We ran band alignment in G0W0 (on r2SCAN's bands) on a (001)-oriented surface of AlGa3O16Sm4Sr4 (#2) (against: CdTe) (remark: 4f levels left out) and found that its barrier for electrons from CdTe by G0W0 is 4.99 eV, its barrier for holes from CdTe by G0W0 is -0.45 eV and its limiting barrier from CdTe by G0W0 is -0.45 eV.